Computed values

clean (0001) facet of Ru, (1-ethyl-1,4-cyclohexadiene)(ethylbenzene)ruthenium adsorbed on a full inhibitor layer of ethanol (bound by EtOH → C2H5O* + ½ H2; 5.7 per nm²), less one molecule per cell,, 1.57 nm² cell by r²SCAN+rVV10 (remark: not checked against measurements; the inhibitors move aside, over an unknown barrier) → molecular E_ads, negative for exothermic adsorption -0.66 eV
low quartz (silicon dioxide), substitutional sulfur on the oxygen site (S_O), charge 0, atom: Si with 3 O at 1.61 to 1.62 Å and 1 S at 2.08 Å, 2.1 Å from the defect by HSE06 ΔSCF on r²SCAN geometries (remark: such values missed their lab check; the frozen core may make Si's shifts 10 to 20% too large) → Si 2p binding energy shift with respect to the pristine bulk -0.32 eV
gas-phase reaction SiMe3(NHEt) → SiMe3(NH2) + C2H4 by transition-state theory on ωB97M-V//PBE0-D3(BJ) (remark: not checked against measurements) → lg(k∞/s⁻¹) at T = 200 °C -18.7, lg(k∞/s⁻¹) at T = 300 °C -13.1, lg(k∞/s⁻¹) at T = 400 °C -9.2
monoclinic hafnia (P21/c, no. 14), interstitial gold atom (Au_i), in its lowest form at each charge by HSE (remark: not checked against measurements) → lowest principal value of the defect elastic dipole, q = +3, Fermi energy at the valence-band maximum (expansion positive) 12.0 eV, elastic dipole tensor, middle principal component, q = +3, E_F at VBM, positive if the defect expands the lattice 21.9 eV, largest principal value of the elastic dipole tensor in charge state +3 with the Fermi level at the VBM (positive for lattice expansion) 24.1 eV
TiN(100) (clean surface), reaction Ru(tmm)(CO)3 → Ru(tmm)(CO)2* + CO* (Ru(tmm)(CO)3 = tricarbonyl(trimethylenemethane)ruthenium) at a full inhibitor layer of 1-hexyne (bound by BuCCH → C6H9* + ½ H2; 5.6 per nm²), 1.78 nm² cell by optB88-vdW//r²SCAN+rVV10 (remark: not checked against measurements; a higher saddle may lie on the way; a spectator ligand has slipped on or left its metal; an unconfirmed saddle; its electronic state is in doubt; the inhibitors move aside, over an unknown barrier) → activation energy E_a referenced to the adsorbed state 2.71 eV
beta-Si3N4 (P63/m), Sb on N's site, in its lowest form at each charge by r²SCAN (remark: not checked against measurements) → lowest principal value of the defect elastic dipole, q = -2, Fermi energy at the valence-band maximum (expansion positive) 8.7 eV, elastic dipole tensor, middle principal component, q = -2, E_F at VBM, positive if the defect expands the lattice 27.8 eV, largest principal value of the elastic dipole tensor in charge state -2 with the Fermi level at the VBM (positive for lattice expansion) 36.6 eV
beta-gallium(III) oxide (C2/m, no. 12), substitutional nickel on the gallium site (Ni_Ga), charge -1, spin 1, on the Ga site with 6 O at a mean 2.00 Å, about Cs symmetry, nucleus: Ga with 6 O at 1.95 to 2.09 Å, 3.06 Å from the atom with the most spin, mean of 2 alike by DD-PBE0 on HSE06 geometries (remark: the isotropic part lacks core polarization) → isotropic hyperfine parameter a(⁶⁹Ga) -5.92 MHz, b(⁶⁹Ga) (axial hf term, A∥ = a + 2b) 0.52 MHz
nitrogen atom occupying an interstitial hole at the Σ3 (111)[1-10] symmetric tilt CSL boundary in CsCl-structure RhAl, most stable interstitial site, one solute atom per 0.61 nm² by r²SCAN (remark: not checked against measurements) → solute segregation energy from a bulk interstitial position in RhAl (negative for binding) -1.28 eV
InGaZnO4 (P2/m), interstitial F, Ga and Zn ordered in rows, charge +2, spin 3/2, about Cs symmetry, nucleus: Zn with 5 O at 1.95 to 2.24 Å, 4.98 Å from the atom with the most spin, mean of 2 alike by r²SCAN on HSE06 geometries → ⁶⁷Zn electric quadrupole coupling e²qQ/h -5.92 MHz, atomic spin population (Voronoi partitioning) 0.016 electrons
Rh(CH2CHCH2)(CO)2* → Rh(CO)2* + CH2CHCH2* on Si-terminated RhSi(011) (MnP-type, b < a < c) by RPBE//rev-vdW-DF2 (remark: this method puts whole depositions too far uphill) → reaction energy with each species adsorbed separately -0.83 eV
Rh (rhodium metal), rhodium-vacancy-assisted migration of rhodium-site rhenium, path: the lowest for long-range travel by RPBE (remark: a rival form or path lies close; the same calculation in PBEsol missed its lab check) → lowest principal value of the elastic dipole difference, saddle point minus orientation-averaged ground state (positive = expansive) -1.2 eV, intermediate principal value of the saddle-point elastic dipole tensor relative to the orientation-averaged ground state (positive = expansive) 3.0 eV, max. principal value of the migration dipole tensor, transition state minus orientational average of the ground state (> 0 for expansion) 12.0 eV
La3AlC (Pm-3m), r2SCAN structure by LAK → Sharvin conductance per unit area through the (001) plane 0.169 ×10¹⁵ S/m², Sharvin conductance per unit area through the (110) plane 0.165 ×10¹⁵ S/m², Sharvin conductance per unit area through the (111) plane 0.168 ×10¹⁵ S/m²
amorphous In-Ga oxide (In:Ga = 2:1), O atom (neighbours Ga at 1.90 Å (which has 5 O), Ga at 1.91 Å (4 O), In at 2.25 Å (6 O), In at 2.43 Å (6 O); 3.97 Å from the defect) at an O vacancy (charge +2; the missing O was bonded to 1 In and 2 Ga; nearest metals Ga at 2.1 Å, In at 2.4 Å, Ga at 2.6 Å, In at 3.3 Å and In at 3.3 Å) by LAK on r²SCAN geometries (remark: such values missed their lab check; a learned potential made the glass; the sign means little, as η is near 1) → electric quadrupole coupling constant C_Q of the O-17 nucleus 3.12 MHz, quadrupolar asymmetry parameter η_Q 0.98
a-In-Ga-O (In:Ga = 3:1) containing an O_i defect, at a site where it rests at charge 0 as a peroxide ion, with O bonded to Ga at 2.04 Å, In at 2.14 Å, and O bonded to In at 2.16 Å, In at 2.32 Å, In at 2.40 Å by HSE06 (relaxed in HSE06) (remark: a learned potential made the glass; not checked against measurements, and a related check on crystals missed; the RPA puts such levels lower in energy; one site in one model) → (0/−2) charge transition level below the CBM 0.49 eV
reaction HBr* + O* → OH* + Br* on Si-terminated hexagonal MoSi2(10-11) by optB88-vdW//rev-vdW-DF2 (remark: the same calculation in rev-vdW-DF2 missed its lab check) → activation energy relative to the separately adsorbed reactants 0.19 eV
glassy Hf2Si2O5N2, reaction Si-N + H2O → Si-OH + H-N of one molecule with one Si-N bond, lowest found in a search over such bonds by r²SCAN+rVV10 (remark: barely checked against measurements; a learned potential made the glass; probably about 0.2 eV too low, to judge by coupled cluster on molecules; the search is unsure in glasses with a metal) → ΔE‡ (relative to the separated gas molecule and glass) -0.28 eV